r²SCAN+rVV10 on rev-vdW-DF2 geometries predicts that an ordered monolayer of the amine C6H7N (R-NH2 → RNH2*, R = phenyl) on bare AlN(10$\bar{1}$0) surface (remark: this kind of calculation missed its lab check; at one density or more, protons moved, so the layer isn't quite the equation's product) has a grafting density giving the lowest per-molecule energy (of 2.59, 3.24 and 4.32) of 3.24 molecules/nm².